1. MgScCu2Ag2 intermetallic (Imm2, No. 44): WC (remark: doubtful: it includes the strain energy of another functional's geometry) E_mix (ref. MgScCu4 and MgScAg4, both F-43m) 30.85 meV/atom